Calculations on a two-dimensional structure of PbCdBr4 (-0.5% biaxial strain in its plane) with DFT (PBE) yield a hole mass (harmonic mean over directions) of 1.103 m_e, an energy relative to the unstrained cell of 0.198 meV/atom and a mean in-plane stress, positive in tension of -0.134 N/m. Calculations on WMoSe4 in P-6m2, No. 187 (+1.6% biaxial strain in the (0001) plane, other dimensions held) with TASK yield a hole mass (harmonic mean over directions) of 0.730 m_e. With GLLB-SC, we obtain for a two-dimensional structure of AlCl3 (remark: doubtful) a hole mass (harmonic mean over directions) of 1.516 m_e. With DFT (PBEsol), we obtain for Cs2NaBiCl6 in P4/mmm, No. 123 (at 8 GPa) a hole mass (harmonic mean over directions) of 0.436 m_e. With SCAN, we obtain for GeSn5N8 in Pm, No. 6 (remark: doubtful) a hole mass (harmonic mean over directions) of 2.098 m_e. Calculations on InGa3S4 in P3m1, No. 156 with PBE+D3 yield a hole mass (harmonic mean over directions) of 0.353 m_e. With DFT (PBEsol), we obtain for a two-dimensional structure of MoSe2 (+1.2% uniaxial strain in its plane, at right angles to a shortest lattice vector) a hole mass (harmonic mean over directions) of 0.630 m_e, an energy relative to the unstrained cell of 1.494 meV/atom and a uniaxial stress, positive in tension of 1.313 N/m. With revPBE, we obtain for Ge3Si3N8 in Pm (+1.5% biaxial strain in the (001) plane) a hole mass (harmonic mean over directions) of 1.169 m_e. Calculations on CuTaO3 in R-3c, No. 167 with DFT (PBE) (remark: doubtful) yield a hole mass (harmonic mean over directions) of 2.385 m_e. Calculations on B2CS in P3m1 with DFT (PBE) yield a hole mass (harmonic mean over directions) of 0.544 m_e. Calculations on Hf2GeO6 in P-3m1, No. 164 with DFT (PBEsol) yield a hole mass (harmonic mean over directions) of 0.960 m_e. With DFT (PBEsol), we obtain for half-Heusler TaFeSb (-0.5% biaxial strain in the (001) plane) a hole mass (harmonic mean over directions) of 0.944 m_e, an energy relative to the unstrained cell of 1.121 meV/atom and a mean in-plane stress, positive in tension of -2.039 GPa. With rev-vdW-DF2, we obtain for demicheleite-(I) (BiSI) in Pnma, No. 62 (-3% uniaxial strain along [100]) a hole mass (harmonic mean over directions) of 1.131 m_e, an energy relative to the unstrained cell of 3.030 meV/atom and a uniaxial stress, positive in tension of -1.022 GPa. With DFT (r2SCAN), we obtain for a sheet of WMoS4 (+2% uniaxial strain in its plane, at right angles to a shortest lattice vector) a hole mass (harmonic mean over directions) of 2.131 m_e, an energy relative to the unstrained cell of 4.784 meV/atom and a uniaxial stress, positive in tension of 2.645 N/m. With DFT (PBEsol), we obtain for ZrTiCo2Sb2 in P-4m2, No. 115 a hole mass (harmonic mean over directions) of 1.169 m_e, a shear modulus (Hill average) of 82.13 GPa, a Young's modulus (Hill average) of 208.8 GPa, an elastic constant C11 of 259.7 GPa and an elastic constant C12 of 113.3 GPa. Calculations on AlB5P6 in Cm, No. 8 with PBE+D3(BJ) yield a hole mass (harmonic mean over directions) of 0.306 m_e. Calculations on Sr2TiSnO6 in P4mm, No. 99 with TPSS yield a hole mass (harmonic mean over directions) of 1.066 m_e. Calculations on In2YAlN4 in I-42m, No. 121 with vdW-DF-cx (remark: doubtful) yield a hole mass (harmonic mean over directions) of 1.711 m_e. With r2SCAN+rVV10, we obtain for Zr3N4 in I-43d, No. 220 a hole mass (harmonic mean over directions) of 1.256 m_e. Calculations on Ge5SiN8 in Pm, No. 6 (+1% biaxial strain in the (100) plane) with DFT (PBEsol) (remark: doubtful) yield a hole mass (harmonic mean over directions) of 1.786 m_e. With DFT (LDA), we obtain for ZrSn2S6 in C2/m (-2.25% biaxial strain in the (001) plane) a hole mass (harmonic mean over directions) of 0.468 m_e. Calculations on Ga2SeS in Pmn21, No. 31 with DFT (PBE) yield a hole mass (harmonic mean over directions) of 0.769 m_e. Calculations on Na3BN2 in P21/c, No. 14 (-0.8% biaxial strain in the (100) plane) with DFT (r2SCAN) yield a hole mass (harmonic mean over directions) of 3.108 m_e. With DFT (PBE), we obtain for AgAlMo2O8 in P2, No. 3 (remark: doubtful) a hole mass (harmonic mean over directions) of 1.922 m_e. With TASK, we obtain for 4H-SiC in P63mc, No. 186 (+1.5% biaxial strain in the (0001) plane) a hole mass (harmonic mean over directions) of 0.489 m_e. Experimentally, unstrained SiC (4H, P63mc) has a hole mass of 1 m_e (300 K). Calculations on LiAgCl2 in R-3m, No. 166 (-2% uniaxial strain along [0001]) with DFT (PBEsol) yield a hole mass (harmonic mean over directions) of 0.976 m_e, an energy relative to the unstrained cell of 0.773 meV/atom and a uniaxial stress, positive in tension of -0.640 GPa. Calculations on HfZrF8 in P2 with PBE+D3(BJ) (remark: doubtful) yield a hole mass (harmonic mean over directions) of 2.923 m_e. Calculations on Cd3Mg5S8 in P3m1, No. 156 with DFT (PBE) yield a hole mass (harmonic mean over directions) of 0.606 m_e. Calculations on hawleyite (CdS) (+0.75% biaxial strain in the (110) plane) with DFT (PBE) yield a hole mass (harmonic mean over directions) of 0.299 m_e. When unstrained CdS (wurtzite, P63mc) is measured, the hole mass is 0.8 m_e. With PBE+D3(BJ), we obtain for Mg3H4O5 in P-3m1, No. 164 a hole mass (harmonic mean over directions) of 1.226 m_e. Calculations on GaAlAs2 in Cm, No. 8 with DFT (r2SCAN) yield a hole mass (harmonic mean over directions) of 0.212 m_e. Calculations on ScPb2TaO6 in Pmm2 (+2% uniaxial strain along [001]) with DFT (r2SCAN) (remark: doubtful) yield a hole mass (harmonic mean over directions) of 0.638 m_e.